Computed values

Compound	Symmetry	System	Functional	Remark	ΔE_sub [eV]
tetragonal Hf3Si2	P4/mbm	indium atom occupying a silicon lattice site (In_{Si}), 1-in-12 replacement	rMS-RPBEl	doubtful: it includes the strain energy of another functional's geometry	2.09
rhombohedral La2Rh3Zn	R-3m	aluminum atom occupying a zinc lattice site (Al_{Zn}), 1-in-4 replacement	DFT-LDA	doubtful: it includes the strain energy of another functional's geometry	-0.97